Simulation summary

compound & functional & d(O–Be) for the 3 closest Be atoms [Å] & stretching force constant between oxygen and each of its 3 nearest beryllium atoms [eV/Å²] & interatomic distance r(O–Be) to the 4th closest Be atom [Å] & bond-stretching force constant k between O and its 4th closest Be atom [eV/Å²] \\
\hline
alpha-beryllium oxide & DFT-HSE06 & 1.64 & 5.5 & 1.65 & 5.1 \\